Formula, Symmetry, Theory, Computed band gap [eV]
Ag2 S2 Si1 Te2 Zn1, "Cm, #8", hybrid DFT (HSE06), 1.43